With GGA-PBEsol, we obtain for the (112̄0) surface plane of trigonal rubidium lithium cobalt chloride (Rb₂LiCoCl₆) (space group P3̄m1, #164) (6.8 Å film) a CBM depth below vacuum of 4.5 eV.
When ZrO2 (phase not stated) is measured, the electron affinity is 2.07 eV. Calculations on the (110) surface of ZrO2 (space group Pca21) (7.3 Å film) with r²SCAN yield a CBM depth below vacuum of 1.9 eV.
Calculations on a 2D form of trigonal hafnium tin selenide (HfSn₂Se₆) (space group P3̄1m, #162) (3 layers) with DFT-LDA yield a CBM depth below vacuum of 6.0 eV.
Calculations on the (100) monoclinic rubidium polyphosphate surface (space group P2₁/c, #14) (11.9 Å film) with HSE yield a CBM depth below vacuum of 0.9 eV.
Calculations on a sheet of HfSSe with rev-vdW-DF2 yield a CBM depth below vacuum of 5.2 eV.
Calculations on the (010) surface plane of monoclinic scandium gallium aluminum nitride (Sc₂GaAlN₄) (space group C2/m, #12) (6.1 Å film) with r2SCAN+SOC yield a CBM depth below vacuum of 2.3 eV.
Calculations on the (010) monoclinic RbGeF₂Cl surface (space group P2₁/m, #11) (9.0 Å film) with optB88-vdW yield a CBM depth below vacuum of 2.3 eV.
With TASK, we obtain for the (110) tetragonal BeSiSb₂ surface (space group I4̄2d, #122) (12.3 Å film) a CBM depth below vacuum of 4.5 eV.
With r²SCAN, we obtain for the (112̄0) rhombohedral CuHfNS surface (space group R3̄m, #166) (9.0 Å film) a CBM depth below vacuum of 4.1 eV.
Calculations on the (001) black orthorhombic caesium lead iodide surface (8.8 Å film) with TASK yield a CBM depth below vacuum of 2.1 eV.
With r2SCAN+D4, we obtain for the (11-20) surface of HgBi2 (space group P-3m1) (9.0 Å film) a CBM depth below vacuum of 3.7 eV.
Calculations on Co_Fe in a sheet of yttrium iron fluoride (YFeF₆) (16.7% Co) with HSE12 yield a CBM depth below vacuum of 6.2 eV.
Calculations on a 2D form of rhombohedral Sc₂CF₂ (space group R3̄m, #166) (2 layers) with vdW-DF3-opt1 yield a CBM depth below vacuum of 4.3 eV.
Calculations on the (010) triclinic LiC₂HO₂ surface (space group P1̄, #2) (9.4 Å film) with r2SCAN+rVV10 yield a CBM depth below vacuum of 3.2 eV.
Calculations on the (101) surface plane of tetragonal barium lead chloride (BaPbCl₄) (space group P4/mmm, #123) (16.3 Å film) with DFT-LDA yield a CBM depth below vacuum of 4.2 eV.
Calculations on the (010) surface of GaAlNSb (space group Cc) (7.5 Å film) with MS1 yield a CBM depth below vacuum of 3.7 eV.